crystal & symmetry & case & method & result \\
\hline
tetragonal HfTiRhAu3 & P4mm, tetragonal & m/n superlattice, m = 1, n = 1 & r2SCAN meta-GGA & formation enthalpy -0.7 eV atom⁻¹ \\
Mo$_{4}$Fe & I4/m & - & SevenNet-l3i5 (machine-learned potential) & atomic volume 15 Å³/atom \\
LaYMgGa & P4mm & - & PET-OMat-S (machine-learned potential) & incompressibility 42 GPa \\
BaEuZn$_{4}$Si$_{3}$Ge & Amm2 & 1/1 SL & HSE06 hybrid DFT & spin polarisation near the Fermi level 9.84 %; largest on-site spin moment 6.979 μ_B \\
YbPtPb$_{2}$ & P4/mmm & - & DFT (PBEsol) & atomic volume 23 Å³/atom \\
ZrTiPd$_{4}$ & Cmmm & - & r2SCAN meta-GGA & electronic density of states near the Fermi level (within about 0.4 eV) 0.576 states/eV per atom \\
TiNb$_{2}$Mo$_{3}$ & Cmmm & - & r2SCAN meta-GGA & a-axis lattice constant 4.521 Å; cell parameter along the b axis 13.58 Å; lattice parameter c 3.200 Å; crystallographic density D$_{x}$ 8.815 g/cc; mean nearest-neighbor separation 2.760 Å; mean separation ⟨d⟩ between titanium and its 8 closest neighbors 2.773 Å \\
EuCuSeF & P4/nmm & - & DFT (PBEsol) & formation enthalpy -2.0 eV atom⁻¹ \\